DFT results

Q: What does DFT-HSE06 give for ordered BaHf0.5Zr0.5Sb2 [P2/m]?
A: The DOS near E_F (about ±0.2 eV) is 0.135 states/eV per atom.

Task: estimate the optB88-vdW result for Ag5Li3 [P4/mmm].
Answer: DOS near E_F (about ±0.2 eV) 0.344 states/eV per atom

Task: estimate the DFT-PBEsol result for ordered Zr0.5Ti0.5Pd [P4/mmm] (-1% biaxial strain in the (001) plane).
Answer: DOS near E_F (about ±0.2 eV) 0.986 states/eV per atom, average electron speed at the Fermi level 3.566 10⁵ m/s, elastic strain energy 1.379 meV atom⁻¹ and average in-plane stress (σ_xx + σ_yy)/2 (tensile > 0) -1.069 GPa

Task: estimate the DFT-HSE06 result for Ba3BiO [Pm-3m] (+2% biaxial strain in the (111) plane).
Answer: DOS near E_F (about ±0.2 eV) 0.497 states/eV per atom

Q: What does DFT-HSE06 give for Co2Ni3Pt2 [C2/m] (+1.6% uniaxial strain along [010]) (remark: doubtful: it relaxed to a cell whose proportions differ from the given one's by over 8%)?
A: The DOS near E_F (about ±0.2 eV) is 0.279 states/eV per atom, the spin polarization around the Fermi energy is -19.24 %, the maximum spin magnetic moment on a single atom is 2.362 μ_B, the elastic strain energy is 1.207 meV atom⁻¹ and the σ (uniaxial, tension positive) is 2.209 GPa.

Task: estimate the rev-vdW-DF2 result for CsCl-type RuV.
Answer: DOS near E_F (about ±0.2 eV) 1.692 states/eV per atom, average electron speed at the Fermi level 2.996 10⁵ m/s, Hill shear modulus 82.14 GPa, polycrystalline Young's modulus (Hill) 223.3 GPa, second-order elastic constant C11 342.9 GPa and second-order elastic constant C12 225.4 GPa

Q: What does AM05 give for Al4CaCuGe2 [R-3m]?
A: The DOS near E_F (about ±0.2 eV) is 0.207 states/eV per atom.

Task: estimate the PBEsol+SOC result for FePt3 [P4/mmm] (remark: not the ground state).
Answer: DOS near E_F (about ±0.2 eV) 1.029 states/eV per atom, maximum spin magnetic moment on a single atom 2.850 μ_B and maximum absolute site-resolved orbital moment m_orb 0.072 μ_B
In experiments on FePt3 (Cu3Au type, Pm-3m), the ordered moment is 3.3 μB (for Fe, atomically ordered, neutron diffraction).

Q: What does DFT-r2SCAN give for NiCo3Ge3Si [R3] (-1.6% biaxial strain in the (10-10) plane)?
A: The DOS near E_F (about ±0.2 eV) is 0.402 states/eV per atom, the elastic strain energy is 6.485 meV atom⁻¹ and the average in-plane stress (σ_xx + σ_yy)/2 (tensile > 0) is -5.694 GPa.

Q: What does r²SCAN+D3(BJ)-ATM give for Hf3AuN [Pm-3m] (+2% biaxial strain in the (110) plane, other dimensions held)?
A: The DOS near E_F (about ±0.2 eV) is 0.507 states/eV per atom, the elastic strain energy is 17.17 meV atom⁻¹ and the average in-plane stress (σ_xx + σ_yy)/2 (tensile > 0) is 7.840 GPa.

Q: What does r²SCAN+D3(BJ)+SOC give for Ru2Y3Zn4 [C2/m] (+3% biaxial strain in the (001) plane)?
A: The DOS near E_F (about ±0.2 eV) is 0.624 states/eV per atom.

Task: estimate the DFT-PBEsol result for CCr2N2Ta [P3m1].
Answer: DOS near E_F (about ±0.2 eV) 0.355 states/eV per atom

Q: What does rMGGAC give for TaW2S4Se2 [P3m1] (+1.5% biaxial strain in the (0001) plane)?
A: The DOS near E_F (about ±0.2 eV) is 0.264 states/eV per atom.

Q: What does r²SCAN+SOC give for Sr4Au3Sb [I4/mmm]?
A: The DOS near E_F (about ±0.2 eV) is 0.473 states/eV per atom.

Q: What does BLYP give for CaGe2P2 [R-3m] (+1.6% biaxial strain in the (0001) plane)?
A: The DOS near E_F (about ±0.2 eV) is 0.055 states/eV per atom.

Task: estimate the DFT-PBEsol result for Zr6CuP2 [P-62m].
Answer: DOS near E_F (about ±0.2 eV) 0.950 states/eV per atom, Hill shear modulus 67.37 GPa, polycrystalline Young's modulus (Hill) 173.6 GPa, second-order elastic constant C11 219.6 GPa, second-order elastic constant C12 98.08 GPa and second-order elastic constant C13 97.44 GPa

Task: estimate the OFR2 result for trinickel carbide [P6322].
Answer: DOS near E_F (about ±0.2 eV) 0.657 states/eV per atom

Task: estimate the v2-sregTM result for Ba2FeO6Ru [Fm-3m] (+0.75% uniaxial strain along [111]).
Answer: DOS near E_F (about ±0.2 eV) 0.487 states/eV per atom, spin polarization around the Fermi energy 68.46 % and maximum spin magnetic moment on a single atom 3.918 μ_B

Task: estimate the DFT (LDA) result for AuPt3 [Pm-3m].
Answer: DOS near E_F (about ±0.2 eV) 1.033 states/eV per atom and average electron speed at the Fermi level 4.073 10⁵ m/s

Task: estimate the optPBE-vdW result for Ba2In7Sn [P-4m2].
Answer: DOS near E_F (about ±0.2 eV) 0.333 states/eV per atom

Task: estimate the rev-vdW-DF2 result for HfTe6Ti2 [P-31m] (remark: doubtful: the average over energy may be far from the value at the Fermi level itself, and can even change the other way).
Answer: DOS near E_F (about ±0.2 eV) 0.479 states/eV per atom

Q: What does DFT-PBEsol give for Al4ScV2 [I4/mmm] (at 8 GPa)?
A: The DOS near E_F (about ±0.2 eV) is 0.512 states/eV per atom.

Q: What does DFT-PBEsol give for YTiZr6 [P-6m2]?
A: The DOS near E_F (about ±0.2 eV) is 0.793 states/eV per atom.

Q: What does DFT (LDA) give for PbHgSeTe [P4mm] (on the lattice of PbSnSeTe)?
A: The DOS near E_F (about ±0.2 eV) is 0.577 states/eV per atom.

Task: estimate the rev-vdW-DF2 result for Br3RbZr [P63/mmc] (on the lattice of RbTiBr3).
Answer: DOS near E_F (about ±0.2 eV) 0.565 states/eV per atom

Task: estimate the MS-PBEl result for LaLu5IrS2 [Amm2].
Answer: DOS near E_F (about ±0.2 eV) 0.868 states/eV per atom

Task: estimate the DFT-PBEsol result for HfTa4Mo [Amm2].
Answer: DOS near E_F (about ±0.2 eV) 1.314 states/eV per atom

Q: What does DFT-PBEsol give for AgAu4Sb [Cmmm]?
A: The DOS near E_F (about ±0.2 eV) is 0.298 states/eV per atom.

Task: estimate the AM05 result for Nb2CoNiSi2 [R-3m].
Answer: DOS near E_F (about ±0.2 eV) 0.968 states/eV per atom

Q: What does optB86b-vdW give for HfMo2N2V [Amm2]?
A: The DOS near E_F (about ±0.2 eV) is 0.699 states/eV per atom.

Q: What does vdW-DF-C09 give for AuCdY4Zn2 [Pmm2]?
A: The DOS near E_F (about ±0.2 eV) is 0.904 states/eV per atom.

Task: estimate the DFT-PBEsol result for Bi2FeNiZr4 [Pm].
Answer: DOS near E_F (about ±0.2 eV) 0.790 states/eV per atom